With r²SCAN molecular dynamics, we obtain for the recoil ejection of GaCl from the surface of initially bare amorphous InGaZnO4, then modified (added HCl: 7.7 per nm²) (kick along the outward normal to the group GaCl as a whole with ligands that it shared with its neighbours, which has 3 Ga-O, 1 Ga-Cl and 1 Cl-Zn bonds to the surface and whose Ga lies 4.11 Å below the highest atom, 1.16 nm² cell at 0 K, one trajectory after a recoil of 12.54 eV, the departing fragment being the kicked atoms with any ligands that hung on them, less any that have broken away) (remark: may be off, as the trajectory didn't conserve energy well; a learned potential made the glass) a force opposing the fragment's departure at 380.26 fs of -1.29 eV/Å and a force opposing the fragment's departure at 441.58 fs of -0.91 eV/Å. Calculations on the recoil ejection of SiF(OH) from the surface of initially bare α-quartz SiO2(0001), closed by siloxane bridges, then modified (added HF: 3.5 per nm²) (kick along the outward normal to the group SiF(OH) as a whole, which has 2 Si-O bonds to the surface and whose Si lies 2.08 Å below the highest atom, 1.44 nm² cell at 0 K, one trajectory after a recoil of 19.79 eV, the departing fragment being the kicked atoms with any ligands that hung on them, less any that have broken away) with r²SCAN molecular dynamics yield a force opposing the fragment's departure at 7.01 fs of 8.63 eV/Å, a force opposing the fragment's departure at 14.2 fs of 9.46 eV/Å, a force opposing the fragment's departure at 23.18 fs of 8.85 eV/Å, a force opposing the fragment's departure at 35.92 fs of 8.25 eV/Å, a force opposing the fragment's departure at 66.17 fs of -10.45 eV/Å and a force opposing the fragment's departure at 119.6 fs of -4.84 eV/Å.